Within r2SCAN+rVV10, NaCl-type AlN with Sc substituting 37.5% of the cations (zero stress, one Al30Sc18N48 special quasirandom structure (SQS)) (remark: this method missed its lab check) is found to have an energy relative to the wurtzite phase of 74.3 meV per formula unit.
Within HSE06 on r2SCAN geometries, an H atom (neighbours Zn at 1.79 Å (which has 4 O), Zn at 1.97 Å (4 O), In at 2.30 Å (5 O); nearest O at 2.30 and 2.36 Å) at interstitial H (charge 0; as H on metal; nearest metals Zn at 1.8 Å, Zn at 2.0 Å, In at 2.3 Å, Ga at 2.7 Å and Ga at 3.1 Å) in melt-quenched amorphous InGaZnO4 (quench rate 270 K/ps) (remark: a learned potential made the glass; this form is never the stable one in HSE06) is found to have an isotropic part of the ¹H hyperfine tensor of 828 MHz, a ¹H hyperfine coupling tensor principal component (smallest in magnitude) of 826 MHz, a ¹H hyperfine coupling tensor principal component (intermediate in magnitude) of 828 MHz and a largest-magnitude principal value of the ¹H hyperfine tensor of 829 MHz.
the reaction Al(CH3)2(Cp)* → Al(CH3)2* + (Cp)* on Al/Ni-terminated NiAl(110) was studied in harmonic transition-state theory on RPBE//rev-vdW-DF2 (remark: no saddle was found on the path), where its base-10 logarithm of the per-site reverse rate constant in s⁻¹ at 300 °C and unit coverages equals 8.3 and its log10 of the reaction probability per gas-surface collision at 300 °C equals -10.5.
Within ωB97M-V//ωB97X-D3(BJ), the gas-phase dissociative electron attachment e⁻ + S(O)H → SO⁻ + H (remark: not checked against measurements) is found to have a thermochemical threshold at 0 K of 1.38 eV.
Within r²SCAN, a nearest-neighbor P_Si–V_O pair in quartz (silicon dioxide) (P3221) (ground-state configuration in each charge state) (remark: depends on the cell's size; not checked against measurements) is found to have a dε(0/-1)/dP, referenced to the VBM of 40 meV/GPa and a pressure coefficient of the energy separation from the (0/-1) level up to the CBM of 53 meV/GPa.
Ca on Si's site in 4H-SiC (P63mc) (4H polytype, quasi-cubic (k) Si site, charge -2) was studied in PBEsol (remark: from a small supercell, whose images affect the defect strongly), where its on-site spring constant k_min of calcium in the most compliant direction equals 14.2 eV/Å², its intermediate principal value of the onsite force-constant tensor Φ_ii of the calcium atom equals 16.6 eV/Å² and its on-site force constant of Ca along the stiffest direction equals 16.6 eV/Å².
Within optB88-vdW//rev-vdW-DF2, EtCp* + O* → cyclo[C(CHCH3)CHCHCHCH]* + OH* on Ir(211) (remark: the same calculation in rev-vdW-DF2 missed its lab check) is found to have a transition-state energy relative to the separately adsorbed reactants of 1.64 eV.
Within PBE0-D3(BJ)//ωB97X-D3(BJ), gaseous SiF4(thf) (name: tetrafluoro(tetrahydrofuran)silicon) (remark: not checked against measurements; the ion is at best metastable) is found to have a vertical detachment energy of the anion (weakly bound fragments) of 2.73 eV.
Within CCSD(T)//ωB97X-D3(BJ), the reaction GeH(NH2)3(g) → GeH(NH2)2(g) + NH2(g) (remark: not checked against measurements) is found to have a BDE at 0 K of 3.79 eV.
C_N in β-silicon nitride (P63/m) (-1 charged defects on the threefold-axis N site (2c), 1×10^20 per cm³, phonon scattering by free carriers not included) was studied in HSE06 (partly with r2SCAN force constants) + T-matrix and Boltzmann transport (remark: the same calculation in r2SCAN missed its lab check on dopants that give free carriers; the defect's scattering is probably a little low; the change in the bonds probably reaches beyond the atoms calculated; this method makes the pure crystal's conductivity far too high), where its mean inverse phonon lifetime at 2 THz from defect-induced force-constant changes alone equals 0.096 ns⁻¹, its mean inverse phonon lifetime at 3 THz from defect-induced force-constant changes alone equals 0.72 ns⁻¹, its mean inverse phonon lifetime at 4 THz from defect-induced force-constant changes alone equals 1.9 ns⁻¹, its mean inverse phonon lifetime at 6 THz from defect-induced force-constant changes alone equals 20 ns⁻¹, its mean inverse phonon lifetime at 8 THz from defect-induced force-constant changes alone equals 32 ns⁻¹ and its mean inverse phonon lifetime at 12 THz from defect-induced force-constant changes alone equals 29 ns⁻¹.
Within r2SCAN+rVV10, benzotriazole adsorbed on bare Ge(100), with buckled dimers (p(2×2)) (not dissociated, surface concentration 0.78E14 cm-2) is found to have an adsorbate charge state from Bader charge analysis (net charge, electron gain negative) of 0.02 e and a change in vacuum level on adsorption of -1.27 eV.
gaseous SnCl2(OH)2 (name: dichlorodihydroxotin) was studied in B2GP-PLYP-D3(BJ)//ωB97X-D3(BJ) (remark: not checked against measurements), where its first vertical ionization energy equals 11.98 eV, its ionization energy (adiabatic) equals 10.95 eV, its VEA equals 0.76 eV, its adiabatic electron affinity (AEA) equals 1.99 eV and its vertical detachment energy of the anion equals 3.51 eV.